Br6 Mg1 Rb1 Sb1 [P312, trigonal] by r2SCAN meta-GGA -> volume per atom 37.2 Å3/atom
Cd1 Na1 O4 P1 [I-4, tetragonal] by evGW0@r2SCAN -> calculated band-gap energy 6.29 eV
Ba2HFCl2 [P-4m2] by SevenNet-l3i5+D3(BJ) (machine-learned potential) -> lowest optical phonon frequency at Γ (imaginary shown as negative) 74.38 cm^-1
Fe2 Ni1 V1 [R-3m, rhombohedral] by MACE-MPA-0 (machine-learned potential) -> volume per atom 12.0 Å3/atom
hexagonal ScRuSi by r2SCAN meta-GGA -> volume per atom 15.3 Å3/atom
BaCuAg [Amm2] by DFT (PBEsol) -> electronic density of states near the Fermi level (within about 0.4 eV) 0.446 states/eV per atom, maximum zone-centre phonon frequency ω_max of the modelled cell 155.8 cm^-1, formation energy referenced to the P6/mmm phases of BaAg2 and BaCu2 15.07 meV/atom
Hg2 Mg2 S5 Zn1 [R3m, rhombohedral] by DFT (PBEsol) -> lowest optical phonon frequency at Γ (imaginary shown as negative) 21.60 cm^-1
Ti4NbCu3 [P4/mmm] by MACE-MPA-0 (machine-learned potential) (remark: without LO-TO splitting) -> highest phonon wavenumber at q = 0 (without LO–TO splitting) 218 cm^-1
Li1 O8 [Cm, monoclinic] by DFT (PBEsol) -> calculated band-gap energy 0.00 eV
InAl3P2Sb2 [Amm2] by PET-MAD-S 1.6 (machine-learned potential) -> compression modulus 60 GPa
Al1 F6 Na1 Sn1 [P1, triclinic] by HSE06 hybrid DFT -> calculated direct band gap 5.870 eV, hole eff. mass (directional harmonic avg.) 2.051 mₑ
ZrIrP [F-43m] by r2SCAN meta-GGA -> formation energy -1.08 eV/atom
Al4 Ni1 Pt1 Rh2 [R-3m, rhombohedral], +3% shear strain between [1-100] and [0001] by r2SCAN meta-GGA -> lowest optical phonon frequency at Γ (imaginary shown as negative) 99.14 cm^-1
Ga2 Mg1 N4 Sn1 [I-42m, tetragonal] by r2SCAN meta-GGA (remark: without LO-TO splitting) -> highest phonon wavenumber at q = 0 (without LO–TO splitting) 666 cm^-1
Ba2 La1 O6 Ta1 [R-3, rhombohedral], +2.4% biaxial strain in the (10-10) plane by HSE06 hybrid DFT -> calculated band-gap energy 4.97 eV
Be1 Cd2 Te3 [P3m1, trigonal], +2.4% biaxial strain in the (0001) plane by SevenNet-0+D3(BJ) (machine-learned potential) -> ΔE vs. the undeformed cell 7.323 meV/atom, average in-plane stress (σxx + σyy)/2 (tensile > 0) 1.622 GPa
Ba1 Cu1 S3 Y1 [Cmcm, orthorhombic] by r2SCAN meta-GGA -> lowest optical phonon frequency at Γ (imaginary shown as negative) 62.40 cm^-1, average electronic part of the relative permittivity 6.028, mean long-wavelength refractive index 2.455
chalcopyrite BeSiN2, +1.5% biaxial strain in the (100) plane by RS-DDH -> calculated band-gap energy 5.26 eV
PbAl2O4 [P6322] by MS2 -> hole eff. mass (directional harmonic avg.) 3.307 mₑ
S3 Sc4 [R-3m, rhombohedral] by r2SCAN+rVV10 -> mass per unit volume 3.470 g/cm3, average nearest-neighbor distance ⟨dNN⟩ 2.567 Å, a 3.606 Å, lattice parameter c 35.18 Å, mean distance between the sulfur site and the 6 closest atoms 2.580 Å
As1 Cd1 Mg1 Sb3 Si2 [P1, triclinic] by HSE06 hybrid DFT -> calculated band-gap energy 1.28 eV
CuPtAl2 [Cmmm] by MACE-MPA-0 (machine-learned potential) -> VRH shear modulus G 52.52 GPa, aggregate Young's modulus Y (VRH) 143.1 GPa, Poisson's ratio from the Hill-averaged bulk and shear moduli 0.362, longitudinal wave velocity of the polycrystalline aggregate 5.103 km s⁻¹, aggregate shear-wave velocity VS 2.373 km s⁻¹, elastic Debye temperature θD 330.8 K
NiAlGe [F-43m], +2.4% uniaxial strain along [110] by r2SCAN meta-GGA -> electronic density of states near the Fermi level (within about 0.2 eV) 0.330 states/eV per atom, Fermi-surface average of vF 9.014 10⁵ m/s, ΔE vs. the undeformed cell 4.715 meV/atom, tension-positive uniaxial stress 4.111 GPa
Al1 Ti2 W1 [P4/mmm, tetragonal] by MS-PBEl -> formation energy -0.28 eV/atom